Mg3CTe in Pm-3m | GGA-PBEsol (remark: doubtful) | total (electronic + ionic) dielectric constant: 28.8